LC-ωPBE-D3(BJ)/SMD//B3LYP-D4 predicts that Ge–O bond cleavage in Ge(OH)3-OGe(OH)3 (a cluster model of GeO2) by HF2⁻ in aqueous solution (no additional explicit H2O molecules, 1 mol/L etchant, associative route) (remark: this method missed its lab check; the vibrations don't confirm a saddle; with so few waters the barrier may be far off) has a largest free energy barrier at 25 °C measured from the reactants or any preceding minimum of 33.8 kJ/mol and a per-bond log10 TST rate (rate in s⁻¹) for 1 M etchant at T = 25 °C of 6.9.
DLPNO-CCSD(T)/CBS//B3LYP-D4 plus ωB97M-V/SMD solvation predicts that H2O2/F⁻ oxidation of the Si-Si bond in the silicon cluster model SiF3-SiH3, in water (3 additional explicit waters, 1 M preassociated etchant, alternative (not the lowest) path, multistep oxidation) (remark: this method missed its lab check) has a largest free energy barrier at 25 °C measured from the reactants or any preceding minimum of 32.5 kJ/mol.
LC-ωPBE-D3(BJ)/SMD//B3LYP-D4 gives the aqueous cleavage of the Si-N bond of SiF2-NH in the ring SiF2NH(SiH2NH)3 (a cluster model of silicon nitride) by H3PO4 (3 further explicit waters, etchant at 1 mol/L, associative path) (remark: this method missed its lab check; ωB97M-V's Si-N barriers are far below those from measured etch rates) a largest free energy barrier at 25 °C measured from the reactants or any preceding minimum of 45.7 kJ/mol and a per-bond log10 TST rate (rate in s⁻¹) for 1 M etchant at T = 25 °C of 4.8.
ωB97M-V/SMD//B3LYP-D4 predicts that the aqueous cleavage of the Ge-O bond of GeF3-OGe(OH)3 (a cluster model of GeO2) by HF2⁻ (3 further explicit waters, etchant at 1 mol/L, an alternative to the lowest path found, associative path) (remark: this method missed its lab check; rough, as a constrained structure stands in for a saddle) has a largest free energy barrier at 25 °C measured from the reactants or any preceding minimum of 59.9 kJ/mol.
ωB97M-V/C-PCM//B3LYP-D4 gives the aqueous oxidation of the Ge-H bond of Ge(SiH3)3-H (a cluster model of SiGe) by H2O2 with HF (3 further explicit waters, etchant at 1 mol/L, its parts already together, one-step oxidation) (remark: this method missed its lab check; B3LYP-D4 and ωB97M-V disagree, so the saddle may be misplaced; probably too high, as this functional overestimates saddles with a long O-O bond; ωB97M-V's barriers for Ge and SiGe are far above those from measured etch rates) a largest free energy barrier at 25 °C measured from the reactants or any preceding minimum of 154.2 kJ/mol and a decadic logarithm of the Eyring–Polanyi rate per bond in s⁻¹ at 25 °C with the pre-formed etchant complex at 1 mol dm⁻³ of -14.2.
PBE0-D3(BJ)/SMD//B3LYP-D4 gives the aqueous cleavage of the Si-Ge bond of SiH2(GeH3)-GeH3 (a cluster model of SiGe) by OH⁻ (2 further explicit waters, etchant at 1 mol/L, associative path) (remark: this method missed its lab check; ωB97M-V's barriers for Ge and SiGe are far above those from measured etch rates) a largest free energy barrier at 25 °C measured from the reactants or any preceding minimum of 45.6 kJ/mol and a per-bond log10 TST rate (rate in s⁻¹) for 1 M etchant at T = 25 °C of 4.8.
PBE0-D3(BJ)/SMD//B3LYP-D4 gives the aqueous cleavage of the Si-F bond of Si(SiH3)3-F (a cluster model of silicon after a halogen's etch) by acid hydrolysis with H3O⁺ (6 further explicit waters, etchant at 1 mol/L, direct path with no adduct) (remark: this method missed its lab check; probably too high, as the hydronium must stay beside the bond) a largest free energy barrier at 25 °C measured from the reactants or any preceding minimum of 62.2 kJ/mol and a per-bond log10 TST rate (rate in s⁻¹) for 1 M etchant at T = 25 °C of 1.9.
ωB97M-V/C-PCM//B3LYP-D4 predicts that the aqueous cleavage of the Ge-Ge bond of Ge(OH)F2-GeH3 (a cluster model of germanium) by HF2⁻ (3 further explicit waters, etchant at 1 mol/L, associative path) (remark: this method missed its lab check; B3LYP-D4 and ωB97M-V disagree, so the saddle may be misplaced; ωB97M-V's barriers for Ge and SiGe are far above those from measured etch rates) has a largest free energy barrier at 25 °C measured from the reactants or any preceding minimum of 133.4 kJ/mol and a per-bond log10 TST rate (rate in s⁻¹) for 1 M etchant at T = 25 °C of -10.6.
PBE0-D3(BJ)/SMD//B3LYP-D4 gives the Si-C bond-breaking step in the wet etch of Si(OSiH3)2(OH)-CH3 (low-k organosilicate glass cluster model) by aqueous F⁻ with NH4⁺ (associative alternative to the most favorable pathway found, 1 M etchant as a preformed complex, 3 added explicit waters) (remark: this method missed its lab check) a largest free energy barrier at 25 °C measured from the reactants or any preceding minimum of 172.8 kJ/mol.
PBE0-D3(BJ)/SMD//B3LYP-D4 gives the aqueous oxidation of the Si-Si bond of SiH(OSiH3)2-SiH3 (a cluster model of silicon's native oxide) by peracetic acid with HF (3 additional explicit water molecules, 1 M preassociated etchant, stepwise oxidation) (remark: this method missed its lab check) a largest free energy barrier at 25 °C measured from the reactants or any preceding minimum of 85.1 kJ/mol and a decadic logarithm of the Eyring–Polanyi rate per bond in s⁻¹ at 25 °C with the pre-formed etchant complex at 1 mol dm⁻³ of -2.1.
PBE0-D3(BJ)/SMD//B3LYP-D4 gives neutral Sn–O bond hydrolysis in Sn(OH)–OSnOH (SnO cluster model) in water (model with 3 extra explicit waters, bond hydrolysis in pure water) (remark: this method missed its lab check; rough, as its top isn't a saddle; the metal has fewer neighbors than in many solids, so may react far more easily than its film; the metal may hold too few waters; ωB97M-V's barriers on metals are below measured ones; forms with a further bridge, which can be much lower, were left out) a largest free energy barrier at 25 °C measured from the reactants or any preceding minimum of 24.0 kJ/mol and a log10 of the pseudo-first-order Eyring rate constant per bond in s⁻¹ at 25 °C in pure water of 8.6.
ωB97M-V/C-PCM//B3LYP-D4 gives Si–O bond cleavage in Si(OH)3-OSi(OH)2F (a cluster model of SiO2) by OH⁻ in aqueous solution (with 3 extra explicit water molecules and 1 M etchant, via an associative route) (remark: this method missed its lab check) a largest free energy barrier at 25 °C measured from the reactants or any preceding minimum of 73.1 kJ/mol and a per-bond log10 TST rate (rate in s⁻¹) for 1 M etchant at T = 25 °C of 0.0.
PBE0-D3(BJ)/SMD//B3LYP-D4 predicts that the reaction of H3O⁺(aq) with the HfO2 model cluster Hf(OH)3-OHf(OH)3 that hydrolyzes the Hf–O bond (extra explicit H2O: 2, etchant: 1 mol/L, reaction type: hydrolysis) (remark: this method missed its lab check; the metal has fewer neighbors than in many solids, so may react far more easily than its film; the metal may hold too few waters; ωB97M-V's barriers on metals are below measured ones; forms with a further bridge, which can be much lower, were left out) has a largest free energy barrier at 25 °C measured from the reactants or any preceding minimum of 49.1 kJ/mol and a per-bond log10 TST rate (rate in s⁻¹) for 1 M etchant at T = 25 °C of 4.2.
ωB97M-V/C-PCM//B3LYP-D4 gives the splitting of Ge(OGeH3)2(OH)-OGeH3 (GeO2 model cluster) at the Ge–O bond by H2O2 (its O–O bond remaining unbroken) under aqueous conditions (with 3 extra explicit water molecules and 1 M etchant, via an associative route) (remark: this method missed its lab check) a largest free energy barrier at 25 °C measured from the reactants or any preceding minimum of 68.5 kJ/mol and a per-bond log10 TST rate (rate in s⁻¹) for 1 M etchant at T = 25 °C of 0.8.
PBE0-D3(BJ)/SMD//B3LYP-D4 gives the reaction in which peracetic acid oxidizes the Si–Ge bond of the SiGe model cluster Si(OH)3–Ge(GeH3)3 in water (3 more waters included explicitly, 1 mol dm⁻³ etchant, oxidation proceeds stepwise) (remark: this method missed its lab check; ωB97M-V's barriers for Ge and SiGe are far above those from measured etch rates) a largest free energy barrier at 25 °C measured from the reactants or any preceding minimum of 67.0 kJ/mol and a per-bond log10 TST rate (rate in s⁻¹) for 1 M etchant at T = 25 °C of 1.1.
ωB97M-V/SMD//B3LYP-D4 predicts that the aqueous cleavage of the Si-N bond of Si(NH2)2(OH)-NHSiH3 (a cluster model of silicon nitride) by OH⁻ (2 further explicit waters, etchant at 1 mol/L, associative path) (remark: this method missed its lab check; ωB97M-V's Si-N barriers are far below those from measured etch rates) has a largest free energy barrier at 25 °C measured from the reactants or any preceding minimum of 60.9 kJ/mol, a per-bond log10 TST rate (rate in s⁻¹) for 1 M etchant at T = 25 °C of 2.1 and a log10 k_Eyring (second order, per bond, k in L mol⁻¹ s⁻¹, dilute limit, 25 °C) of 2.9.
DLPNO-CCSD(T)/CBS//B3LYP-D4 plus ωB97M-V/SMD solvation gives the aqueous cleavage of the Si-P bond of Si(OH)3-PH2 (a cluster model of phosphorus-doped silicon) by HF (with 3 extra explicit water molecules and 1 M etchant, via an associative route) (remark: this method missed its lab check) a largest free energy barrier at 25 °C measured from the reactants or any preceding minimum of 71.1 kJ/mol and a per-bond log10 TST rate (rate in s⁻¹) for 1 M etchant at T = 25 °C of 0.3.
ωB97M-V/SMD//B3LYP-D4 predicts that Si-Si bond scission by HF(aq) in Si(OH)3-Si(SiH3)2GeH3 (a molecular model of SiGe) (with 3 extra explicit water molecules and 1 M etchant, via an associative route) (remark: this method missed its lab check) has a largest free energy barrier at 25 °C measured from the reactants or any preceding minimum of 49.8 kJ/mol, a per-bond log10 TST rate (rate in s⁻¹) for 1 M etchant at T = 25 °C of 4.1 and a log10 k_Eyring (second order, per bond, k in L mol⁻¹ s⁻¹, dilute limit, 25 °C) of 4.1.
ωB97M-V/SMD//B3LYP-D4 gives the aqueous cleavage of the Si-O bond of Si(OH)3-OSi(CH3)3 (a cluster model of a silylated oxide or low-k film) by OH⁻ (3 further explicit waters, etchant at 1 mol/L, associative path) (remark: this method missed its lab check) a largest free energy barrier at 25 °C measured from the reactants or any preceding minimum of 49.8 kJ/mol, a per-bond log10 TST rate (rate in s⁻¹) for 1 M etchant at T = 25 °C of 4.1 and a log10 k_Eyring (second order, per bond, k in L mol⁻¹ s⁻¹, dilute limit, 25 °C) of 5.6.
r²SCAN-D4/SMD//B3LYP-D4 gives the aqueous cleavage of the Ge-O bond of Ge(OH)3-OGe(OH)3 (a cluster model of GeO2) by F⁻ (1 further explicit water, etchant at 1 mol/L, associative path) (remark: this method missed its lab check; with so few waters the barrier may be far off) a largest free energy barrier at 25 °C measured from the reactants or any preceding minimum of 56.0 kJ/mol and a per-bond log10 TST rate (rate in s⁻¹) for 1 M etchant at T = 25 °C of 3.0.
ωB97M-V/SMD//B3LYP-D4 gives the SiF2–NH linkage (Si–N) in the cyclic silicon nitride cluster SiF2NH(SiH2NH)2 cleaved by HF together with H3O⁺ in aqueous solution (associative mechanism, 3 additional explicit waters, preformed etchant complex at 1 mol/L) (remark: this method missed its lab check; ωB97M-V's Si-N barriers are far below those from measured etch rates) a largest free energy barrier at 25 °C measured from the reactants or any preceding minimum of 24.3 kJ/mol and a decadic logarithm of the Eyring–Polanyi rate per bond in s⁻¹ at 25 °C with the pre-formed etchant complex at 1 mol dm⁻³ of 8.5.
r²SCAN-D4/SMD//B3LYP-D4 predicts that the aqueous cleavage of the Sn-O bond of Sn(CH3)(OH)2-OSn(OH)2CH3 (a cluster model of a tin-oxo resist) by HF2⁻ with NH4⁺ (3 additional explicit water molecules, 1 M preassociated etchant, incoming ligand binds to the metal first) (remark: this method missed its lab check; the metal has fewer neighbors than in many solids, so may react far more easily than its film; the metal may hold too few waters; ωB97M-V's barriers on metals are below measured ones; forms with a further bridge, which can be much lower, were left out) has a largest free energy barrier at 25 °C measured from the reactants or any preceding minimum of 35.5 kJ/mol and a decadic logarithm of the Eyring–Polanyi rate per bond in s⁻¹ at 25 °C with the pre-formed etchant complex at 1 mol dm⁻³ of 6.6.
ωB97M-V/C-PCM//B3LYP-D4 predicts that the Ge-N bond-breaking reaction in wet etching of an oxidized germanium nitride surface (modeled as the cluster GeF3-NH2) by aqueous OH⁻ (3 additional explicit waters, etchant concentration 1 mol/L, associative mechanism, alternative to the lowest-energy path located) (remark: this method missed its lab check) has a largest free energy barrier at 25 °C measured from the reactants or any preceding minimum of 43.9 kJ/mol.
ωB97M-V/C-PCM//B3LYP-D4 predicts that the aqueous cleavage of the Si-Si bond of SiH3-SiH3 (a cluster model of silicon) by HF2⁻ (4 further explicit waters, etchant at 1 mol/L, associative path) (remark: this method missed its lab check) has a largest free energy barrier at 25 °C measured from the reactants or any preceding minimum of 96.3 kJ/mol and a per-bond log10 TST rate (rate in s⁻¹) for 1 M etchant at T = 25 °C of -4.1.
PBE0-D3(BJ)/SMD//B3LYP-D4 gives the breaking of the Si-N bond in a cluster model of SiBN, SiF3-NHBH2, on reaction with F⁻ in the aqueous phase (with 3 extra explicit water molecules and 1 M etchant, via an associative route) (remark: this method missed its lab check; ωB97M-V's Si-N barriers are far below those from measured etch rates) a largest free energy barrier at 25 °C measured from the reactants or any preceding minimum of 70.4 kJ/mol and a per-bond log10 TST rate (rate in s⁻¹) for 1 M etchant at T = 25 °C of 0.5.
PBE0-D3(BJ)/SMD//B3LYP-D4 predicts that the aqueous oxidation of the Si-C bond of Si(OSiH3)2(OH)-CH3 (a cluster model of a low-k organosilicate) by H2O2 with F⁻ (3 further explicit waters, etchant at 1 mol/L, its parts already together, multistep oxidation) (remark: this method missed its lab check) has a largest free energy barrier at 25 °C measured from the reactants or any preceding minimum of 145.4 kJ/mol and a decadic logarithm of the Eyring–Polanyi rate per bond in s⁻¹ at 25 °C with the pre-formed etchant complex at 1 mol dm⁻³ of -12.7.
PBE0-D3(BJ)/SMD//B3LYP-D4 gives the aqueous cleavage of the Ti-N bond of Ti(OH)3-NHTi(OH)3 (a cluster model of the oxidised surface of a nitride of Ti) by acid hydrolysis with H3O⁺ (3 further explicit waters, etchant at 1 mol/L, hydrolysis) (remark: this method missed its lab check; rough, as its top isn't a saddle; the metal has fewer neighbors than in many solids, so may react far more easily than its film; the metal may hold too few waters; ωB97M-V's barriers on metals are below measured ones; forms with a further bridge, which can be much lower, were left out) a largest free energy barrier at 25 °C measured from the reactants or any preceding minimum of 26.0 kJ/mol and a per-bond log10 TST rate (rate in s⁻¹) for 1 M etchant at T = 25 °C of 8.2.
ωB97M-V/SMD//B3LYP-D4 gives the oxidation of the Ge–Ge bond in the germanium cluster model Ge(OH)F2–GeH3 by HO2⁻ in aqueous solution (3 more waters included explicitly, 1 mol dm⁻³ etchant, oxidation proceeds stepwise) (remark: this method missed its lab check; B3LYP-D4 and ωB97M-V disagree, so the saddle may be misplaced; probably too high, as this functional overestimates saddles with a long O-O bond; ωB97M-V's barriers for Ge and SiGe are far above those from measured etch rates) an activation free energy at 25 °C (largest rise from the reactants or any earlier minimum, on or off the pathway) of 89.1 kJ/mol, a per-bond log10 TST rate (rate in s⁻¹) for 1 M etchant at T = 25 °C of -2.8 and a log10 k_Eyring (second order, per bond, k in L mol⁻¹ s⁻¹, dilute limit, 25 °C) of 4.6.
r²SCAN-D4/SMD//B3LYP-D4 gives the Si-C bond-breaking step in wet etching of low-k SiCOH (modeled by the Si(OH)3-CH3 cluster) by HF in water (with 2 extra explicit water molecules and 1 M etchant, via an associative route) (remark: this method missed its lab check) a largest free energy barrier at 25 °C measured from the reactants or any preceding minimum of 149.8 kJ/mol and a per-bond log10 TST rate (rate in s⁻¹) for 1 M etchant at T = 25 °C of -13.5.
r²SCAN-D4/SMD//B3LYP-D4 predicts that the aqueous oxidation of the Si-Ge bond of Si(OH)-Ge at a corner of a ten-atom cage cut from silicon and capped with H, as on a (111) face, with Si elsewhere (a cluster model of SiGe) by H2O2 (3 more waters included explicitly, 1 mol dm⁻³ etchant, oxidation proceeds stepwise) (remark: this method missed its lab check; ωB97M-V's barriers for Ge and SiGe are far above those from measured etch rates) has a largest free energy barrier at 25 °C measured from the reactants or any preceding minimum of 61.8 kJ/mol and a per-bond log10 TST rate (rate in s⁻¹) for 1 M etchant at T = 25 °C of 2.0.
r²SCAN-D4/SMD//B3LYP-D4 gives the aqueous cleavage of the Si-C bond of SiF3-CH2SiH3 (a cluster model of SiC or SiCO) by H3PO4 (3 further explicit waters, etchant at 1 mol/L, associative path) (remark: this method missed its lab check) a largest free energy barrier at 25 °C measured from the reactants or any preceding minimum of 133.7 kJ/mol and a per-bond log10 TST rate (rate in s⁻¹) for 1 M etchant at T = 25 °C of -10.6.
ωB97M-V/C-PCM//B3LYP-D4 predicts that the aqueous cleavage of the Zn-O bond of Zn(OH)(H2O)2-OGa(OH)2(H2O) (a cluster model of an oxide of In, Ga, Zn or Sn, such as IGZO or ITO) by HF with H3O⁺ (3 further explicit waters, etchant at 1 mol/L, its parts already together, an alternative to the lowest path found, a path on which the metal first binds the new group) (remark: this method missed its lab check; the metal has fewer neighbors than in many solids, so may react far more easily than its film; the metal may hold too few waters; ωB97M-V's barriers on metals are below measured ones; forms with a further bridge, which can be much lower, were left out) has a largest free energy barrier at 25 °C measured from the reactants or any preceding minimum of 45.8 kJ/mol.